DFT results

cubic TlAuZr (space group #216) (type: ZrBeSi) was studied in the RPA on a second structure type (on r2SCAN's orbitals), where its relative energy of the ZrBeSi-type phase in the random-phase approximation equals 12 meV per atom.
Within the RPA on a second structure type (on r2SCAN's orbitals), cubic PtLaSb (space group #216) (type: ZrBeSi) is found to have a relative energy of the ZrBeSi-type phase in the random-phase approximation of -35 meV per atom.